Task: estimate the LAK on r²SCAN geometries result for a Ga atom (bonded to 5 O; 3.07 Å from the defect) at interstitial H (charge +1; as a hydroxyl; nearest metals Ga at 2.4 Å, In at 2.6 Å, In at 2.8 Å, Zn at 2.9 Å and Ga at 3.1 Å) in a-InGaZnO4 model prepared by cooling at 270 K/ps (remark: such values missed their lab check; a learned potential made the glass).
Answer: ⁷¹Ga C_Q -16.4 MHz

Task: estimate the HSE06 on r²SCAN geometries result for a Ga atom (bonded to 6 O; 3.57 Å from the defect) at interstitial H (charge -1; as a hydroxyl; nearest metals Ga at 2.5 Å, Ga at 2.5 Å, Ga at 2.6 Å, Ga at 2.7 Å and Ga at 2.7 Å) in amorphous Ga2O3 (a-Ga2O3) (remark: such values missed their lab check; a learned potential made the glass; metals trap two of the electrons, and in HSE06 such forms are almost never as stable as charge +1; includes a lasting rearrangement of the glass).
Answer: ⁷¹Ga C_Q -7.5 MHz

Task: estimate the LAK on r²SCAN geometries result for a Ga atom (bonded to 4 O; 2.78 Å from the defect) at an O vacancy holding one H (charge +1; as H on metal; the missing O was bonded to 1 In and 3 Ga; nearest metals Ga at 1.6 Å, Ga at 2.3 Å, In at 2.4 Å, Ga at 2.5 Å and Ga at 3.1 Å) in In-Ga-Zn oxide (amorphous, 1:3:2 metal atomic ratio) (remark: such values missed their lab check; a learned potential made the glass).
Answer: ⁷¹Ga C_Q 14.2 MHz